We ran r2SCAN on r2SCAN+rVV10 geometries on a surface Hf atom (bonded to 6 O, and to S of the adsorbate; 1.4 Å below the adsorbate-free surface's top heavy atom) beside intact adsorbed thiophene on clean monoclinic HfO₂(1̄11) surface (adsorbed at a surface density of 0.76 × 10¹⁴ per cm²) and found that its Bader charge of Hf (ground state) is 2.61 e and its Bader charge of Hf (with the core hole, counting its charge) is 2.73 e.